Simulation summary

NaLi3Mn2Br4Cl4 [Pm] by DFT (r2SCAN) => polycrystalline transverse sound velocity 2.057 km/s, θD^el 239.6 K
CdZnFr₂SbAs [Cm] by PET-MAD-S 1.6 (machine-learned potential) => polycrystalline transverse sound velocity 1.499 km/s, θD^el 148.9 K
GaB₄As₅ [Imm2] by DFT-PBEsol => polycrystalline transverse sound velocity 4.279 km/s, θD^el 566.8 K
Ga2SeTe2 [Cc] by DFT-PBEsol => polycrystalline transverse sound velocity 1.823 km/s, θD^el 195.6 K
Al₂Pd₁₁NiTa₂ [I4/mmm] by PET-OMat-S (machine-learned potential) => polycrystalline transverse sound velocity 2.643 km/s, θD^el 356.9 K
Hf₂Cu₂GeSiBiSb [I2₁2₁2₁] by PET-OMat-S (machine-learned potential) => polycrystalline transverse sound velocity 1.798 km/s, θD^el 225.4 K
BiSr₄Li₄Sb₃ [I4mm] by PET-MAD-S 1.6 (machine-learned potential) => polycrystalline transverse sound velocity 2.405 km/s, θD^el 259.6 K
K2RbAg3O6 [P2/m] by DFT (r2SCAN) => polycrystalline transverse sound velocity 2.169 km/s, θD^el 285.1 K
Al₈Au₂PdZnY₄ [Cm] by PET-MAD-S 1.6 (machine-learned potential) => polycrystalline transverse sound velocity 3.056 km/s, θD^el 376.6 K
Pd₃Ag₅Pt₂Nb₂ [Cm] by DFT (r2SCAN) => polycrystalline transverse sound velocity 1.948 km/s, θD^el 258.1 K
Zr₄Hf₂Si₃ [Amm2] by DFT (r2SCAN) => polycrystalline transverse sound velocity 3.320 km/s, θD^el 407.5 K
NbTaPbBaO₆ [I4/mmm] by MACE-MPA-0 (machine-learned potential) => polycrystalline transverse sound velocity 2.647 km/s, θD^el 366.4 K